Compound & System & Method & r_Si–Cl (breaking bond) [Å] & Mayer bond order of the breaking Si–Cl bond & Pt-Si distance (forming bond) [Å] & Mayer bond order of the developing platinum–silicon bond & Pt-Cl distance (forming bond) [Å] & Mayer bond order of the developing platinum–chlorine bond \\
\hline
the transition state of the gas-phase oxidative addition Pt(CH3)2(cod) + SiH2Cl2 → Pt(SiH2Cl)(CH3)2(cod)Cl & singlet path; cod: 1,5-cyclooctadiene & ωB97X-D3(BJ) & 2.22 & 0.82 & 2.43 & 0.66 & 2.50 & 0.34 \\